First-principles data

Crystal; System; Method; Remark; Si 2p3/2 binding energy (referenced to the vacuum level of the adsorbate-free surface, calibrated to one measured line) [eV]; XPS chemical shift of Si 2p3/2 from the substrate component [eV]; Si 2p3/2 BE shift from the substrate line (initial-state part only) [eV]; Final-state relaxation term in BE(Si 2p3/2) − BE(substrate Si 2p3/2) [eV]
Cl/Si(100)-(2×1) (1 ML, one Cl per dimer atom); "surface Si atom (bonded to 3 Si, and to I of the adsorbate; 1.9 Å below the adsorbate-free surface's top heavy atom) beside reacted HfI4 (split into ClHfI3 (with Cl from the slab, with no bond to the surface) and I (on Si)), at a coverage of 0.85/nm²"; r2SCAN ΔSCF on r2SCAN+rVV10 geometries; "its lab check passed, but had no case like this; other products may be lower"; 105.56; 0.63; 0.52; 0.11